Computed values

The etch step *RuO + *F → RuOF(g) (the Ru is an adatom, and takes F from the terrace) on Ru(0001) with 8.9 F per nm² on its terrace (1.01 nm² cell) was studied in r2SCAN+rVV10 (remark: not checked against measurements; the initial surface has a lower form; the open-shell product is less sure), where its net reaction energy after product desorption equals 3.25 eV.
*CHCHCHCHCC → *CCHCHCHCC + *H over Mo(111) was studied in optB88-vdW//rev-vdW-DF2 (remark: not checked against measurements), where its ΔEr (each adsorbed species calculated separately) equals -0.57 eV.